When the reaction Ge (second layer) + Si (top layer) → Ge (top layer) + Si (second layer) (direct exchange between the top two layers; the two bonded atoms swap places directly, with no adatom or vacancy to help) on clean Si(001)-2×1, strained by +3.0% in its plane (2.51 nm² cell) is calculated with HSE06-D3(BJ)//r2SCAN+rVV10 (remark: not checked against measurements; a bare dimer is flat rather than buckled in some state; on this stretched face a flat dimer may be lower; other bonds change too), the reaction energy (negative = exothermic) is -0.27 eV.
We ran HISS on F on O's site in amorphous In-Ga oxide (In:Ga = 1:1) (at an O site originally bonded to Ga at 1.85 Å, Ga at 1.88 Å, Ga at 2.04 Å, Fermi level at the conduction band minimum, against ½F2 and ½O2) (remark: a learned potential made the glass; not checked against measurements; one site in one model) and found that its formation energy in charge state -1 is 1.88 eV.
When the gas-phase dissociative ionization e⁻ + SiCl2(OH2) → SiCl(OH2) + Cl⁺ + 2 e⁻ is calculated with B2GP-PLYP-D3(BJ)//ωB97X-D3(BJ) (remark: not checked against measurements), the minimum energy thermochemically required for the reaction at 0 K is 17.29 eV.
We ran PBEsol + spin-orbit coupling + Boltzmann transport on P-3m1 Pt2Al3(01-12) with one adsorbed H atom per cell (surface area per cell: 151 Å²) (remark: the same calculation in r2SCAN missed its lab check on pure metals) and found that its diffusivity of surface scattering, 1 - p (0 if perfectly specular) is 0.589, its surface-scattering contribution to the resistivity–thickness product per surface, thick-film limit, averaged over current directions is 17.60 μΩ cm nm, its surface-scattering contribution to the resistivity–thickness product per surface, thick-film limit, current along [2-1-10] is 5.05 μΩ cm nm, its surface-scattering contribution to the resistivity–thickness product per surface, thick-film limit, current along [01-1-1] is 30.44 μΩ cm nm, its per-defect diffuse scattering cross section is 6.9 Å² and its rise in ρd above the clean-surface value, normalised to one defect per nm² is 2.06 μΩ cm nm.
We ran LAK + Boltzmann transport with a constant mean free path on hexagonal yttrium nickel aluminum germanide (Y3NiAl3Ge2) in P-62m, No. 189 (geometry optimized at the r²SCAN level) (remark: the same calculation in r2SCAN missed its lab check; a component's sign depends on the scattering that is assumed) and found that its ordinary RH at 295 K (H ∥ a, low-field limit, negative if electron-like) is 0.466 ×10⁻¹⁰ m³/C, its 295 K low-field ordinary Hall coefficient (B along c, electrons negative, holes positive) is -0.692 ×10⁻¹⁰ m³/C and its orientation-averaged normal Hall coefficient at 295 K (low field, negative for n-type conduction) is 0.080 ×10⁻¹⁰ m³/C.
When a Zn atom (bonded to 4 O; 3.64 Å from the defect) at interstitial H (charge -1; as H on metal; nearest metals Zn at 1.7 Å, In at 2.0 Å, In at 3.0 Å, Zn at 3.1 Å and In at 3.5 Å) in amorphous In-Ga-Zn-O (In:Ga:Zn = 5:1:3) is calculated with LAK on r2SCAN geometries (remark: such values missed their lab check; a learned potential made the glass; usually not the lowest form at this charge), the C_Q(⁶⁷Zn) is 28.2 MHz.
We ran CCSD(T)//ωB97X-D3(BJ) on the gas-phase ion-pair formation e⁻ + SiMe3(OMe) → SiMe3⁺ + OCH3⁻ + e⁻ (remark: not checked against measurements) and found that its minimum energy thermochemically required for the reaction at 0 K is 9.82 eV.
When Si–N bond rupture upon HCl attack on the silicon nitride model compound SiF3-NHSiH3 in aqueous media (extra explicit H2O: 3, etchant: 1 mol/L, preassociated, mechanism: associative) is calculated with B3LYP-D4/C-PCM (remark: this method missed its lab check; ωB97M-V's Si-N barriers are far below those from measured etch rates), the G(top) − G(bottom) at 25 °C for the two points that set the ωB97M-V barrier is 63.7 kJ/mol.